Calculated properties

1. SbGaNP in Pm, under uniaxial strain of -0.75% in the [001] direction: PBE+D3(BJ) average DOS within approximately ±0.2 eV of the Fermi level 0.111 states/eV per atom
2. β1-Cu$_3$Al: LAK average DOS within approximately ±0.2 eV of the Fermi level 0.262 states/eV per atom, mean carrier speed at the Fermi energy 12.11 10⁵ m/s, energy relative to the Pmmm phase -28.03 meV per atom
3. AuAg$_3$In in R3m, +3% (0001) biaxial strain: LDA average DOS within approximately ±0.2 eV of the Fermi level 0.313 states/eV per atom
4. VPtSi in F$\bar{4}$3m, at p = 16 GPa: LDA average DOS within approximately ±0.2 eV of the Fermi level 0.817 states/eV per atom, mean carrier speed at the Fermi energy 1.971 10⁵ m/s, spin polarisation of the electronic states near the Fermi level 58.32 %, highest spin magnetic moment among all atomic sites 0.824 Bohr magnetons
5. BaLaFe$_2$O$_6$ in Fm$\bar{3}$m, without spin polarization: LAK average DOS within approximately ±0.2 eV of the Fermi level 1.342 states/eV per atom
6. PdPtGe in Amm2: LAK average DOS within approximately ±0.2 eV of the Fermi level 0.223 states/eV per atom
7. FeCo$_2$NiB$_4$ in Pm: PBEsol (remark: doubtful) average DOS within approximately ±0.2 eV of the Fermi level 0.220 states/eV per atom
8. AgCuAl$_2$ in Cm, under uniaxial strain of +1.6% in the [001] direction: r²SCAN average DOS within approximately ±0.2 eV of the Fermi level 0.310 states/eV per atom, mean carrier speed at the Fermi energy 10.08 10⁵ m/s
9. ordered PtSb$_{0.5}$As$_{0.5}$ in P$\bar{6}$m2, +2% (0001) biaxial strain: PW91 (remark: doubtful: the average over energy may be far from the value at the Fermi level itself, and can even change the other way) average DOS within approximately ±0.2 eV of the Fermi level 0.464 states/eV per atom
10. Zr$_2$NiP in P2$_1$/m, +2.4% (001) biaxial strain: LDA average DOS within approximately ±0.2 eV of the Fermi level 0.819 states/eV per atom
11. SiIn in Fm-3m: PBE average DOS within approximately ±0.2 eV of the Fermi level 0.505 states/eV per atom, mean carrier speed at the Fermi energy 12.01 10⁵ m/s, energy relative to the I$\bar{4}$m2 phase 2.14 meV per atom
12. WMoN in Imma, strained +4.5% in shear between [100] and [001]: WC average DOS within approximately ±0.2 eV of the Fermi level 0.505 states/eV per atom
13. Pb$_4$C$_3$Ge in P$\bar{4}$m2, -2% (001) biaxial strain: r²SCAN average DOS within approximately ±0.2 eV of the Fermi level 0.154 states/eV per atom, avg. in-plane stress (+ = tension) -2.175 GPa
14. Ta$_2$MoSi$_6$ in C222: PW91 average DOS within approximately ±0.2 eV of the Fermi level 0.292 states/eV per atom
15. RhPtCu$_2$ in P4/mmm, in the unit cell of RhPtAl$_2$: PBEsol average DOS within approximately ±0.2 eV of the Fermi level 1.362 states/eV per atom, mean carrier speed at the Fermi energy 2.560 10⁵ m/s, spin polarisation of the electronic states near the Fermi level -31.64 %, highest spin magnetic moment among all atomic sites 0.628 Bohr magnetons, Drude plasma energy ħω_p averaged over directions 5.604 eV, intraband plasma frequency ω$_p$ (E ∥ ab) 5.474 eV
16. InS in Fm$\bar{3}$m: r²SCAN average DOS within approximately ±0.2 eV of the Fermi level 0.469 states/eV per atom, mean carrier speed at the Fermi energy 7.960 10⁵ m/s, energy relative to the Pnnm phase 168.1 meV per atom
17. FeCoNi in Amm2, -3% biaxial strain in the (001) plane: PBEsol average DOS within approximately ±0.2 eV of the Fermi level 1.019 states/eV per atom, spin polarisation of the electronic states near the Fermi level -35.62 %, highest spin magnetic moment among all atomic sites 2.289 Bohr magnetons, avg. in-plane stress (+ = tension) -10.98 GPa
18. NiAg$_3$ in P4/mmm: revPBE (remark: doubtful) average DOS within approximately ±0.2 eV of the Fermi level 0.549 states/eV per atom
19. α-NiS in P6$_3$/mmc: r²SCAN average DOS within approximately ±0.2 eV of the Fermi level 0.624 states/eV per atom, mean carrier speed at the Fermi energy 3.487 10⁵ m/s
20. MoReS$_3$Te in P3m1, -0.5% (0001) biaxial strain: PBE+D3(BJ) average DOS within approximately ±0.2 eV of the Fermi level 0.335 states/eV per atom, E$_{strained}$ − E$_{unstrained}$ 0.684 meV per atom, avg. in-plane stress (+ = tension) -1.196 GPa
21. NbSSe, free-standing 2D crystal, -0.75% in-plane uniaxial strain perpendicular to the shortest lattice vector: GFN1-xTB (tight binding) average DOS within approximately ±0.2 eV of the Fermi level 1.531 states/eV per atom, E$_{strained}$ − E$_{unstrained}$ 0.181 meV per atom, σ$_{2D}$ (uniaxial, tensile positive) -0.285 N/m
22. Si$_5$CGe$_4$ in R3m, +2% (0001) biaxial strain: PBEsol average DOS within approximately ±0.2 eV of the Fermi level 0.080 states/eV per atom, E$_{strained}$ − E$_{unstrained}$ 8.752 meV per atom, avg. in-plane stress (+ = tension) 3.645 GPa
23. Ta2Ag in P-3m1: PBEsol+SOC average DOS within approximately ±0.2 eV of the Fermi level 0.780 states/eV per atom, mean carrier speed at the Fermi energy 4.608 10⁵ m/s
24. YCu in Pm-3m: PBE (remark: doubtful) average DOS within approximately ±0.2 eV of the Fermi level 0.581 states/eV per atom, mean carrier speed at the Fermi energy 5.873 10⁵ m/s